Computed values

DFT (r2SCAN) run on hexagonal La2O3 (space group P-3m1), Ru on La's site finished: Bader charge of the Ru atom (defect charge +5) = 2.21 e, Bader charge of the Ru atom (defect charge +3) = 2.18 e, Bader charge of the Ru atom (defect charge +2) = 2.10 e, Bader charge of the Ru atom (defect charge 0) = 1.39 e, Bader charge of the Ru atom (defect charge -1) = 0.99 e, Bader charge of the Ru atom (defect charge -2) = 0.61 e
DFT (r2SCAN) run on hexagonal GaN, ruthenium atom occupying a gallium lattice site (Ru_Ga) finished: Bader charge of the Ru atom (defect charge +3) = 1.62 e, Bader charge of the Ru atom (defect charge +2) = 1.47 e, Bader charge of the Ru atom (defect charge +1) = 1.28 e
r2SCAN+rVV10 run on molybdenite (MoS2) (space group P6_3/mmc, #194), ruthenium interstitial (Ru_i) (remark: this charge state isn't settled) finished: Bader charge of the Ru atom (defect charge 0) = 0.45 e
r2SCAN+rVV10 run on adatom on Ru(0001), added Ru atom (originally bonded to 3 Ru) carrying 1 acac, cell area 1.57 nm² (remark: its electronic state is in doubt) finished: Bader charge of the Ru atom = 0.52 e, total Bader charge of the ligands = -0.57 e, outward displacement of the Ru atom = 0.00 Å, length of the Ru atom's shortest bond to the surface = 2.35 Å, number of the Ru atom's remaining bonds to the surface = 3
r2SCAN+rVV10 run on ordered In0.75Al0.25As (space group P-43m, #215), ruthenium atom occupying an indium lattice site (Ru_In), atomically ordered alloy finished: Bader charge of the Ru atom (defect charge +1) = 0.16 e
r2SCAN+rVV10 run on alpha-GeTe (space group R3m, #160), ruthenium interstitial (Ru_i) finished: Bader charge of the Ru atom (defect charge +1) = -0.17 e, Bader charge of the Ru atom (defect charge -1) = -0.31 e, Bader charge of the Ru atom (defect charge -2) = -0.38 e
DFT (r2SCAN) run on tetragonal rutile SnO2, ruthenium atom occupying a tin lattice site (Ru_Sn) (remark: this charge state isn't settled) finished: Bader charge of the Ru atom (defect charge +2) = 2.30 e
r2SCAN+rVV10 run on trigonal Te, ruthenium interstitial (Ru_i) finished: Bader charge of the Ru atom (defect charge +2) = -0.04 e, Bader charge of the Ru atom (defect charge +1) = -0.06 e, Bader charge of the Ru atom (defect charge -1) = -0.12 e